Calculations on a Bi₂Ge₂Zr₅(100) slab (Cmce) with DFT (r2SCAN) (remark: on (100), next to Zr) yield a r2SCAN energy of H₂ fragments coadsorbed on neighboring sites of -1.64 eV.
With DFT (r2SCAN), we obtain for Al₃Ta₂ (C2/m) a net transport spin polarization along the majority-spin direction of 0.00 %, a minimum plasma energy ħω_p over all directions of 3.06 eV, a max. eigenvalue of the ωp tensor of 4.57 eV, a ρ0λ of 16.4 10⁻¹⁶ Ω m², a ρ × λ (best axis) of 13.4 10⁻¹⁶ Ω m² and a resistivity scaling figure of merit ρ0 × λ (worst axis) of 24.6 10⁻¹⁶ Ω m².
Calculations on Cr₇O₄₈Sb₈Sr₁₆Ti (I4/m) with r2SCAN+U (remark: the magnetic order is undecided) yield a largest atom-resolved magnetic moment of 2.53 μ_B, a spontaneous magnetization of 0.26 T, a spin polarization ratio at the Fermi energy (absolute value) of 100 % and a ferromagnetic stabilization energy relative to the lowest competing magnetic order of 4 meV per magnetic atom.
With r2SCANh, we obtain for IrMg₃O₆ (R-3) a largest atom-resolved magnetic moment of 1.25 μ_B, a spontaneous magnetization of 0.00 T and a ferromagnetic stabilization energy relative to the lowest competing magnetic order of -37 meV per magnetic atom.
With r2SCAN+rVV10, we obtain for CdMg₂Te₃ (Cc) a total magnetic moment per atom of 0.00 μB per atom.
With DFT (r2SCAN), we obtain for an Ag₂CdS₄Si(101) slab (Pc) a surface formation energy of 0.41 J/m2.
Calculations on LaTe₃Y (Cmcm) (start: r²SCAN) with GW (G₀W₀@r2SCAN) yield a calculated VBM–CBM gap of 1.00 eV.
With DFT-PBEsol, we obtain for Al₃Fe₂ (I4/mmm) a V/N of 12.1 Å³ per atom.